First-principles data

Ce1 Cu1 Sn1 in #194
functional: DFT (r2SCAN)
bare Drude plasma energy: 1.63 eV
smallest principal Drude plasma energy ħω_p: 1.03 eV
lowest bulk plasmon energy: 12.71 eV
absorptance averaged over the solar spectrum in the opaque limit: 50 %
T_vis of a 10 nm film: 34 %
spectral width of the hyperbolic regime: 0.00 eV

Ba1 Co1 Eu2 O5 in #71
functional: r2SCAN+U
bare Drude plasma energy: 0.77 eV
smallest principal Drude plasma energy ħω_p: 0.53 eV
lowest bulk plasmon energy: 1.22 eV
transparency bandwidth above the plasmon resonance: 0.00 eV
absorptance averaged over the solar spectrum in the opaque limit: 85 %
T_vis of a 10 nm film: 88 %

In3 Sr5 in #140
functional: DFT (r2SCAN)
bare Drude plasma energy: 1.81 eV
lowest bulk plasmon energy: 9.73 eV
negative of the ratio of the real to the imaginary part of the permittivity at 633 nm: 0.28
absorptance averaged over the solar spectrum in the opaque limit: 47 %
T_vis of a 10 nm film: 37 %
spectral width of the hyperbolic regime: 0.00 eV